Computed values

the reaction Ir(CH2CHCH2)3* → Ir(CH2CHCH2)2(CH2CHCH)* + H* on Ir(211) by rev-vdW-DF2 (remark: this method missed its lab check) -> transition-state energy relative to the adsorbed reactant 0.16 eV, Ea,app (from the gas-phase reactant) -5.35 eV